DFT results

Task: estimate the r²SCAN-D4/SMD//B3LYP-D4 result for the breaking of the Si-N bond of the SiN_x model cluster Si(NH₂)₃-N(SiH₃)₂ by the H₃PO₄/H₃O⁺ pair in water (3 further explicit waters, etchant at 1 mol/L, its parts already together, associative path) (remark: this method missed its lab check; in ωB97M-V/SMD it lies below a neighboring minimum, so is no barrier from that side).
Answer: Gibbs energy of the second transition state relative to the separated reactants (H transfer, 25 °C) -95.5 kJ/mol and Gibbs energy of the fourth transition state relative to the separated reactants (H transfer, 25 °C) -131.0 kJ/mol

Task: estimate the r²SCAN-D4/SMD//B3LYP-D4 result for the aqueous cleavage of the Si-O bond of Si(OH)-O at a corner of the cube Si8O12, whose other corners bear H (a cluster model of SiO2) by HF with H3O⁺ (3 further explicit waters, etchant at 1 mol/L, its parts already together, associative path) (remark: this method missed its lab check; in ωB97M-V/SMD it lies below a neighboring minimum, so is no barrier from that side).
Answer: Gibbs energy of the second transition state relative to the separated reactants (H transfer, 25 °C) 36.9 kJ/mol

Q: What does ωB97M-V/SMD//B3LYP-D4 give for Si–Si scission by OH⁻(aq) at Si(OH)₂-Si in a Si(100) cluster model (edge site, H-terminated Si10 cage) (3 further explicit waters, etchant at 1 mol/L, associative path) (remark: this method missed its lab check; in ωB97M-V/SMD it lies below a neighboring minimum, so is no barrier from that side)?
A: The Gibbs energy of the second transition state relative to the separated reactants (Si-Si breaks, 25 °C) is -4.9 kJ/mol.

Task: estimate the ωB97M-V/C-PCM//B3LYP-D4 result for the aqueous cleavage of the Si-O bond of SiH-O at a corner of the cage Si4O6, whose other corners bear H (a cluster model of hydrogen silsesquioxane) by HF (3 further explicit waters, etchant at 1 mol/L, associative path) (remark: this method missed its lab check; in ωB97M-V/SMD it lies below a neighboring minimum, so is no barrier from that side).
Answer: Gibbs energy of the second transition state relative to the separated reactants (Si-O breaks and 2 H transfers, 25 °C) 28.6 kJ/mol

Task: estimate the PBE0-D3(BJ)/SMD//B3LYP-D4 result for the reaction of HF(aq) with the low-k SiOCH model cluster Si(CH₃)(OH)₂-OSiH₃ that cleaves the Si–O bond (3 further explicit waters, etchant at 1 mol/L, associative path) (remark: this method missed its lab check; in ωB97M-V/SMD it lies below a neighboring minimum, so is no barrier from that side).
Answer: Gibbs energy of the second transition state relative to the separated reactants (H transfer, 25 °C) 58.4 kJ/mol and Gibbs energy of the third transition state relative to the separated reactants (Si-O breaks, 25 °C) 49.7 kJ/mol

Q: What does ωB97M-V/C-PCM//B3LYP-D4 give for HF-promoted Si–N hydrolysis of the silicon nitride model cluster Si(NH₂)₂(OH)-NHSiH₃ in water (3 further explicit waters, etchant at 1 mol/L, associative path) (remark: this method missed its lab check; in ωB97M-V/SMD it lies below a neighboring minimum, so is no barrier from that side)?
A: The Gibbs energy of the second transition state relative to the separated reactants (H transfer, 25 °C) is 7.6 kJ/mol.

Task: estimate the r²SCAN-D4/SMD//B3LYP-D4 result for the H₃PO₄-assisted B-N hydrolysis step in aqueous etching of SiBN (modeled by the B(OH)₂-NHSiH₃ cluster) (3 further explicit waters, etchant at 1 mol/L, associative path) (remark: this method missed its lab check; in ωB97M-V/SMD it lies below a neighboring minimum, so is no barrier from that side).
Answer: Gibbs energy of the second transition state relative to the separated reactants (H transfer, 25 °C) 12.4 kJ/mol

Task: estimate the LC-ωPBE-D3(BJ)/SMD//B3LYP-D4 result for the aqueous cleavage of the Si-O bond of SiF2-O in the ring SiF2O(SiH2O)4 (a cluster model of SiO2) by water (3 further explicit waters, in pure water, associative path) (remark: this method missed its lab check; in ωB97M-V/SMD it lies below a neighboring minimum, so is no barrier from that side).
Answer: Gibbs energy of the second transition state relative to the separated reactants (H transfer, 25 °C) 14.9 kJ/mol, Gibbs energy of the third transition state relative to the separated reactants (H transfer, 25 °C) 32.5 kJ/mol and Gibbs energy of the fourth transition state relative to the separated reactants (Si-O breaks, 25 °C) 40.7 kJ/mol

Q: What does ωB97M-V/C-PCM//B3LYP-D4 give for the aqueous oxidation of the Si-H bond of Si(OH)-H on an edge of a ten-atom cage cut from silicon and capped with H, as on a (100) face (a cluster model of silicon) by HO2⁻ (3 further explicit waters, etchant at 1 mol/L, multistep oxidation) (remark: this method missed its lab check; probably too high, as this functional overestimates saddles with a long O-O bond)?
A: The Gibbs energy of the second transition state relative to the separated reactants (H-O forms, Si-H breaks, O-O breaks and H transfer, 25 °C) is 43.9 kJ/mol.

Q: What does ωB97M-V/C-PCM//B3LYP-D4 give for the aqueous cleavage of the Si-O bond of Si(OH)2-O in the ring Si(OH)2O(Si(OH)2O) (a cluster model of strained SiO2) by water (3 further explicit waters, in pure water, associative path) (remark: this method missed its lab check; in ωB97M-V/SMD it lies below a neighboring minimum, so is no barrier from that side)?
A: The Gibbs energy of the second transition state relative to the separated reactants (H transfer, 25 °C) is 13.3 kJ/mol and the Gibbs energy of the third transition state relative to the separated reactants (Si-O breaks and H transfer, 25 °C) is 13.4 kJ/mol.

Q: What does ωB97M-V/C-PCM//B3LYP-D4 give for the splitting of the Ge-Ge bond by HF under aqueous conditions in the GeHF₂-GeH₃ cluster representing germanium (3 further explicit waters, etchant at 1 mol/L, associative path) (remark: this method missed its lab check; the vibrations don't confirm a saddle)?
A: The Gibbs energy of the second transition state relative to the separated reactants (Ge-Ge breaks, 25 °C) is 167.8 kJ/mol.

Q: What does PBE0-D3(BJ)/SMD//B3LYP-D4 give for the water-induced splitting of the Si–N linkage of Si(NHSiH₃)₃-NH₂ (a molecular model of silicon nitride) in aqueous media (3 further explicit waters, in pure water, associative path) (remark: this method missed its lab check; in ωB97M-V/SMD it lies below a neighboring minimum, so is no barrier from that side)?
A: The Gibbs energy of the second transition state relative to the separated reactants (Si-N breaks, 25 °C) is 6.9 kJ/mol.

Q: What does ωB97M-V/C-PCM//B3LYP-D4 give for the aqueous cleavage of the Si-Si bond of Si(BH3⁻)(SiH3)(OH)-SiH3 (a cluster model of silicon with boron) by water (3 further explicit waters, in pure water, direct path with no adduct) (remark: this method missed its lab check; in ωB97M-V/SMD it lies below a neighboring minimum, so is no barrier from that side)?
A: The Gibbs energy of the second transition state relative to the separated reactants (2 H transfers, 25 °C) is 86.2 kJ/mol.

Q: What does LC-ωPBE-D3(BJ)/SMD//B3LYP-D4 give for the aqueous cleavage of the Si-N bond of Si(OSi(OH)3)(OH)2-NHSiH3 (a cluster model of nitride with silica on it) by water (3 further explicit waters, in pure water, associative path) (remark: this method missed its lab check; in ωB97M-V/SMD it lies below a neighboring minimum, so is no barrier from that side)?
A: The Gibbs energy of the second transition state relative to the separated reactants (2 H transfers, 25 °C) is 59.6 kJ/mol.

Q: What does LC-ωPBE-D3(BJ)/SMD//B3LYP-D4 give for neutral aqueous hydrolysis of In(OH)₂(H₂O)–PH₂ (a cluster mimicking InP) at the In–P bond (3 further explicit waters, in pure water, hydrolysis) (remark: this method missed its lab check; no saddle was found, so a constrained structure stands in for it; includes the metal's uptake of water; the metal may hold too few waters)?
A: The Gibbs energy of the second transition state relative to the separated reactants (In-P breaks, 25 °C) is 95.3 kJ/mol.

Q: What does ωB97M-V/C-PCM//B3LYP-D4 give for the aqueous oxidation of the Si-C bond of Si(OH)3-CH2SiH3 (a cluster model of SiC or SiCO) by peracetic acid (3 further explicit waters, etchant at 1 mol/L, multistep oxidation) (remark: this method missed its lab check; probably too high, as this functional overestimates saddles with a long O-O bond)?
A: The Gibbs energy of the second transition state relative to the separated reactants (C-O forms, Si-C breaks, O-O breaks and 3 H transfers, 25 °C) is 165.5 kJ/mol.

Q: What does PBE0-D3(BJ)/SMD//B3LYP-D4 give for the reaction of the OH⁻ anion with Si(OH)₃–OSi(OH)₃ (model compound for SiO₂) that cleaves the Si–O linkage in water (6 further explicit waters, etchant at 1 mol/L, associative path) (remark: this method missed its lab check; in ωB97M-V/SMD it lies below a neighboring minimum, so is no barrier from that side)?
A: The Gibbs energy of the second transition state relative to the separated reactants (2 H transfers, 25 °C) is 14.4 kJ/mol.

Q: What does r²SCAN-D4/SMD//B3LYP-D4 give for the aqueous cleavage of the Si-Ge bond of SiH(SiH3)2-GeH3 (a cluster model of SiGe) by F⁻ (3 further explicit waters, etchant at 1 mol/L, associative path) (remark: this method missed its lab check; no saddle was found, so a constrained structure stands in for it)?
A: The Gibbs energy of the second transition state relative to the separated reactants (Si-Ge breaks, 25 °C) is 100.6 kJ/mol.

Task: estimate the LC-ωPBE-D3(BJ)/SMD//B3LYP-D4 result for Si-Si bond cleavage in SiH₂(OH)-SiH₂SiH₃ (a cluster model of silicon) by OH⁻ in aqueous solution (3 further explicit waters, etchant at 1 mol/L, associative path) (remark: this method missed its lab check; in ωB97M-V/SMD it lies below a neighboring minimum, so is no barrier from that side).
Answer: Gibbs energy of the second transition state relative to the separated reactants (Si-Si breaks, 25 °C) 31.8 kJ/mol

Task: estimate the PBE0-D3(BJ)/SMD//B3LYP-D4 result for HF-induced splitting of YF₂(H₂O)-OY(OH)₂(H₂O) (Y₂O₃ model cluster) at its Y–O bond under aqueous conditions (3 further explicit waters, etchant at 1 mol/L, a path on which the metal first binds the new group) (remark: this method missed its lab check; in ωB97M-V/SMD it lies below a neighboring minimum, so is no barrier from that side; includes the metal's uptake of water; the metal may hold too few waters; forms with a further bridge, which can be much lower, were left out).
Answer: Gibbs energy of the second transition state relative to the separated reactants (2 H transfers, 25 °C) -77.0 kJ/mol

Q: What does ωB97M-V/SMD//B3LYP-D4 give for the aqueous cleavage of the Si-N bond of Si(SiH3)(NH2)2-NHSiH3 (a cluster model of silicon-rich nitride) by acid hydrolysis with H3O⁺ (3 further explicit waters, etchant at 1 mol/L, associative path) (remark: this method missed its lab check; in ωB97M-V/SMD it lies below a neighboring minimum, so is no barrier from that side)?
A: The Gibbs energy of the second transition state relative to the separated reactants (H transfer, 25 °C) is -6.3 kJ/mol and the Gibbs energy of the third transition state relative to the separated reactants (H transfer, 25 °C) is 5.5 kJ/mol.

Task: estimate the ωB97M-V/C-PCM//B3LYP-D4 result for the aqueous cleavage of the Si-O bond of Si(CH2SiH3)(OH)2-OSiH3 (a cluster model of a low-k film or a silane's monolayer) by HF with H3O⁺ (3 further explicit waters, etchant at 1 mol/L, its parts already together, associative path) (remark: this method missed its lab check; in ωB97M-V/SMD it lies below a neighboring minimum, so is no barrier from that side).
Answer: Gibbs energy of the second transition state relative to the separated reactants (H transfer, 25 °C) 23.8 kJ/mol, Gibbs energy of the fourth transition state relative to the separated reactants (H transfer, 25 °C) 36.7 kJ/mol and Gibbs energy of the fifth transition state relative to the separated reactants (Si-O breaks, 25 °C) 42.3 kJ/mol

Q: What does ωB97M-V/SMD//B3LYP-D4 give for the aqueous cleavage of the Sn-O bond of Sn(OH)2F-OSn(OH)3 (a cluster model of SnO2) by HF with H3O⁺ (3 further explicit waters, etchant at 1 mol/L, its parts already together, a path on which the metal first binds the new group) (remark: this method missed its lab check; in ωB97M-V/SMD it lies below a neighboring minimum, so is no barrier from that side; includes the metal's uptake of water; the metal may hold too few waters; forms with a further bridge, which can be much lower, were left out)?
A: The Gibbs energy of the second transition state relative to the separated reactants (2 H transfers, 25 °C) is -105.6 kJ/mol.

Q: What does PBE0-D3(BJ)/SMD//B3LYP-D4 give for Si-H cleavage by HF₂⁻(aq) in SiHF₂-H (3 further explicit waters, etchant at 1 mol/L, associative path) (remark: this method missed its lab check; in ωB97M-V/SMD it lies below a neighboring minimum, so is no barrier from that side)?
A: The Gibbs energy of the second transition state relative to the separated reactants (Si-F forms and H transfer, 25 °C) is 22.8 kJ/mol.